Calculated properties

Formula & Space group & System & Functional & Remark & Result \\
\hline
Ti$_3$Pt$_2$NiSi$_3$ & P3m1, #156 & - & PET-OMat-S (machine-learned potential) & - & lowest optical phonon at the zone centre (negative if imaginary) 79.08 cm⁻¹ \\
CdNbF$_6$ & Fm$\bar{3}$m, #225 & - & GGA-PBEsol & - & lowest optical phonon at the zone centre (negative if imaginary) -25.57 cm⁻¹ \\
Zr$_3$Ir$_2$RhGa$_3$ & P$\bar{6}$2m, #189 & - & PET-MAD-S 1.6 (machine-learned potential) & doubtful: it relaxed to a cell whose proportions differ from the given one's by over 8% & lowest optical phonon at the zone centre (negative if imaginary) 111.7 cm⁻¹ \\
HfZrV$_4$Mo$_2$C$_6$ & Pm, #6 & - & PET-OMat-S (machine-learned potential) & - & lowest optical phonon at the zone centre (negative if imaginary) 80.09 cm⁻¹ \\
MnFe$_2$Pt$_9$ & P4/mmm, #123 & - & MACE-MPA-0 (machine-learned potential) & not the ground state & lowest optical phonon at the zone centre (negative if imaginary) 62.43 cm⁻¹ \\
Mn$_3$FePt$_4$ & P4/mmm, #123 & - & rVV10 & not the ground state & lowest optical phonon at the zone centre (negative if imaginary) 52.35 cm⁻¹ \\
CoPt$_2$Al$_2$ & Imm2, #44 & - & EAM (force field) & - & lowest optical phonon at the zone centre (negative if imaginary) 79.34 cm⁻¹ \\
Pb$_2$ZnSSe$_2$ & I4mm, #107 & - & PET-OMAD-S (machine-learned potential) & - & lowest optical phonon at the zone centre (negative if imaginary) -106.4 cm⁻¹ \\
RbNaMnH$_6$ & F$\bar{4}$3m, #216 & - & WC & - & lowest optical phonon at the zone centre (negative if imaginary) -258.7 cm⁻¹ \\
Li$_2$Ga$_3$AlIn$_2$ & Immm, #71 & - & SevenNet-l3i5 (machine-learned potential) & - & lowest optical phonon at the zone centre (negative if imaginary) -31.81 cm⁻¹ \\
Al$_3$B$_3$N$_4$As$_2$ & P3m1, #156 & - & PET-OMAD-S (machine-learned potential) & - & lowest optical phonon at the zone centre (negative if imaginary) -57.14 cm⁻¹ \\
TcAgF$_6$ & R$\bar{3}$, #148 & - & SevenNet-l3i5 (machine-learned potential) & - & lowest optical phonon at the zone centre (negative if imaginary) 47.22 cm⁻¹ \\
4H-germanium carbide & - & - & r²SCAN & - & lowest optical phonon at the zone centre (negative if imaginary) 122.4 cm⁻¹; mean electronic relative permittivity 7.583; long-wavelength refractive index (mean over directions) 2.754; birefringence (extraordinary less ordinary index) 0.040 \\
aluminum orthoniobate & P2$_1$2$_1$2, #18 & +1% (100) biaxial strain & GGA-PBEsol & - & lowest optical phonon at the zone centre (negative if imaginary) 129.4 cm⁻¹; mean electronic relative permittivity 5.529; long-wavelength refractive index (mean over directions) 2.351 \\
PbGe$_4$S$_3$Te$_2$ & I4mm, #107 & - & SevenNet-0 (machine-learned potential) & - & lowest optical phonon at the zone centre (negative if imaginary) -149.8 cm⁻¹ \\
Al7P2As3Sb2 & R3m & - & PET-MAD-S 1.6+D3(BJ) (machine-learned potential) & - & lowest optical phonon at the zone centre (negative if imaginary) 36.41 cm⁻¹ \\